Calculated properties

r2SCAN+rVV10 predicts that a freestanding sheet of monoclinic In1 Sb1 Se1 [#6] (1-layer) (remark: doubtful) has a valence band maximum below the vacuum level of 5.45 eV. r²SCAN predicts that rhombohedral C4 Hf1 N1 Zr7 [#160] (remark: doubtful: the average over energy may be far from the value at the Fermi level itself, and can even change the other way) has a density of electronic states g(E) within roughly 0.4 eV on either side of the Fermi level of 0.354 states/eV per atom. r²SCAN gives calcium replacing silver (Ca_Ag) in cubic Ag1 Bi1 Sn1 [#216] (1/8 substitution) a density of electronic states g(E) within roughly 0.4 eV on either side of the Fermi level of 0.347 states/eV per atom. PBEsol predicts that orthorhombic Ca2 O3 S1 Zn2 [#25] has a mass density of 4.399 g/cc, a ⟨d_NN⟩ of 2.197 angstrom, an a of 3.243 angstrom, a b-axis length of 5.141 angstrom, a c of 6.589 angstrom and an average distance between O and its 6 nearest neighbours of 2.363 angstrom. optB88-vdW predicts that a neutral missing titanium atom (V_Ti) in triclinic Mg1 O3 Ti1 [#2] (30-atom simulation cell, with respect to the elemental phases) (remark: doubtful: it includes the strain energy of another functional's geometry) has a ΔE_f of 15.20 eV. MACE-MPA-0 (machine-learned potential) gives C substituting for S in NbS [P-3m1] (1 in 18) a ΔE_sub of 1.23 eV. PBEsol+SOC gives a neutral Li interstitial in Mg2RuFeO6 [R3] (40-atom cell) (remark: doubtful) a total spin magnetic moment of the cell of 9.024 Bohr magnetons, a maximum atom-resolved spin moment of 3.544 Bohr magnetons and a max. abs. orbital moment on a single atom of 0.033 Bohr magnetons. r²SCAN predicts that neutral hydrogen at an interstitial site (H_i) in rhombohedral In1 Se2 Y1 [#166] (simulation box of 28 atoms) has a largest displacement of a host atom of 0.403 angstrom. r²SCAN predicts that tantalum replacing cobalt (Ta_Co) in cubic Co1 Ge1 Mn2 [#216] (1/8 substitution) has a density of electronic states g(E) within roughly 0.4 eV on either side of the Fermi level of 0.417 states/eV per atom, a spin polarization near E_F of 11.25 %, a total spin magnetic moment of the cell of 61.99 Bohr magnetons and a maximum atom-resolved spin moment of 3.730 Bohr magnetons. SevenNet-l3i5 (machine-learned potential) gives manganese replacing titanium (Mn_Ti) (next to 9 Pd and 5 Ti) in tetragonal Pd5 Ti3 [#123] (1/12 substitution) a ΔE_sub of 0.89 eV. LDA gives the (11-20) facet of rhombohedral Be1 S3 Te2 Zn4 [#160] (3.9 Å thick film) (remark: doubtful: it includes the strain energy of another functional's geometry) a surface energy of 0.28 J/m2. r2SCAN+SOC gives a freestanding sheet of monoclinic Nb2 Rh1 S6 [#12] (thickness of 2 layers) a work function φ of 6.12 eV. MACE-MPA-0 (machine-learned potential) predicts that rhombohedral Ba1 La1 P1 Se1 [#160] has a volume of 32.3 Å³/atom. r²SCAN predicts that the (100) facet of tetragonal Si1 Ta2 [#140] (12.3 Å thick film) has a ⟨d_NN⟩ of 2.591 angstrom, a film thickness t from the outermost nuclear positions of 10.56 angstrom and a shortest interatomic distance of 2.522 angstrom. HSE06 predicts that Sn substituting for Sb (site 2 of 2) in Y5ScSb6 [C2/m] (1 in 18) has a ΔE_sub of 1.63 eV. Stillinger-Weber (force field) gives orthorhombic Se2 Te1 Zn3 [#22] a volume of 24.7 Å³/atom.